Simulation summary

ωB97M-V//ωB97X-D3(BJ) gives gaseous Ni(EtCp)H⁺ (cation of: (ethylcyclopentadienyl)hydridonickel) a ground-state spin multiplicity of 2. harmonic transition-state theory on optB88-vdW//rev-vdW-DF2 predicts that CH3NCH2* dissociation to CH3NCH* + H* on the IrAl(110) surface exposing both Al and Ir (remark: the same calculation in rev-vdW-DF2 missed its lab check on barriers; the saddle has no imaginary mode on a rigid slab) has a log10 of the forward rate constant in s⁻¹ (200 °C) of 7.5, a log10 of the forward rate constant in s⁻¹ (300 °C) of 8.5, a log10 of the forward rate constant in s⁻¹ (400 °C) of 9.2, a log10 of the backward rate constant in s⁻¹ (300 °C, per site at unit coverages) of 3.6 and a log10 of the reaction probability per collision from the gas (300 °C) of 0.0. ωB97M-V//r2SCAN+rVV10 gives acetone adsorbed on amorphous SiO2 with 4.1 F per nm² (coverage 0.69 per nm², intact) (remark: not checked against measurements; one small patch, and a learned potential made the glass; the surface is metastable, as it has a lower form; at best metastable, as a reacted form is lower in r2SCAN+rVV10) an adsorption energy (negative if bound) of -0.72 eV. rev-vdW-DF2 gives the loss of one F atom from adsorbed MoF3 to the Mo(111) surface, leaving MoF2* and F* (remark: this method missed its lab check) an activation barrier from the adsorbed reactant of 0.18 eV.